First-principles data

| crystal | symmetry | method | result |
|---|---|---|---|
| Ti5W4Al | P4/mmm | SevenNet-l3i5 (machine-learned potential) | bulk modulus 171 GPa |
| Sc3WHf3N8 | R-3m | r2SCAN | electronic DOS in a window of about ±0.4 eV centered on the Fermi energy 0.295 states/eV per atom |